Calculated properties

We ran HSE06 on the (112̄0) face of LiBeAs [P6₃mc, No. 186] (9.6 Å thick film) and found that its VBM depth below vacuum is 4.3 eV.

We ran HSE06 on the (110) surface of Ge2STe [P21/m] (6.6 Å film) and found that its VBM depth below vacuum is 5.4 eV.

When the (100) face of RbNa₂H₃ [Immm, No. 71] (7.6 Å thick film) is calculated with N12-SX, the VBM depth below vacuum is 4.4 eV.

When a sheet of Sn3GeS4Se4 [Pm] (1 layer) is calculated with r2SCAN+D3(BJ), the VBM depth below vacuum is 6.2 eV.